Simulation summary

4H-SiC (space group P63mc), Mg on Si's site next to S on C's site, in its lowest form at each charge; DFT-r2SCAN (remark: not checked against measurements); relaxation volume (charge +1, Fermi level at the valence band top): 15.5 Å³; relaxation volume (charge +1, Fermi level at the conduction band bottom): 15.9 Å³; slope of the formation energy with tensile biaxial strain in the (001) plane (charge +1, Fermi level at the valence band top): -499 meV/%; slope of the formation energy with tensile strain under uniaxial stress along [100] (charge +1, Fermi level at the valence band top, minimum over orientations): -238 meV/%; slope of the formation energy with tensile strain under uniaxial stress along [100] (charge +1, Fermi level at the valence band top, maximum over orientations): -180 meV/%